{"formula": "In2Te2Se", "sg": "Imm2", "xc": "r2SCAN+rVV10", "bulk modulus [GPa]": 25}